Computed values

- Hf2RhCu3Al2 (space group P3m1): PET-OMat-S (machine-learned potential) formation enthalpy -0.5 eV per atom
- CrPd2Ag6 (space group C2/m): DFT-r2SCAN (remark: doubtful: it includes the strain energy of another functional's geometry) formation enthalpy 0.0 eV per atom